Calculated properties

melt-quenched amorphous Te-Si-In (22 at.% Si and 17 at.% In, balance Te)
functional: r2SCAN+rVV10
remark: a learned potential made the glass
average Born effective charge of In: 2.70 e
average Born effective charge of Si: 1.69 e
average Born effective charge of Te: -1.33 e

amorphous Si65Y24Al11 oxide
functional: r2SCAN+rVV10
remark: a learned potential made the glass
density: 3.11 g/cm³

melt-quenched amorphous hafnium titanium tantalum zirconium oxide (Hf0.53Ti0.19Ta0.18Zr0.1O2.09)
functional: r2SCAN+rVV10
remark: a learned potential made the glass
average Born effective charge of Hf: 5.18 e
average Born effective charge of O: -2.51 e
average Born effective charge of Ta: 5.89 e
average Born effective charge of Ti: 4.93 e
average Born effective charge of Zr: 5.19 e

melt-quenched amorphous SiON (36.7 at.% Si, 43 at.% O and 20.3 at.% N)
functional: r2SCAN+rVV10
remark: a learned potential made the glass
average Born effective charge of N: -2.09 e
average Born effective charge of O: -1.76 e
average Born effective charge of Si: 3.21 e

amorphous Hf73Zr20La7 oxide
functional: r2SCAN with HSE06's shift
remark: a learned potential made the glass
theoretical optical band gap (Tauc): 5.359 eV
real part of the refractive index at 633 nm: 2.081

melt-quenched amorphous tantalum titanium tellurium oxide (Ta0.35Ti0.07Te0.58O2.175)
functional: r2SCAN+rVV10
remark: a learned potential made the glass; this method failed its lab check; its conductivities tend to be low
thermal conductivity at room temperature from Allen-Feldman theory: 0.551 W/mK
thermal diffusivity κ/(ρc) at room temperature: 0.262 mm²/s

melt-quenched amorphous niobium bismuth oxide (Nb0.71Bi0.29O2.21)
functional: r2SCAN+rVV10
remark: a learned potential made the glass
Cahill-Watson-Pohl minimum thermal conductivity at room temperature: 0.69 W/mK
Cahill minimum lattice thermal conductivity κ_min at high temperature: 0.73 W/mK
longitudinal sound velocity: 3.84 km/s
transverse sound speed cT: 2.12 km/s

melt-quenched amorphous Te-Sb (34 at.% Sb, balance Te)
functional: r2SCAN with HSE06's shift
remark: a learned potential made the glass; this method failed a lab check: Tauc gap, between like materials
theoretical optical band gap (Tauc): 0.700 eV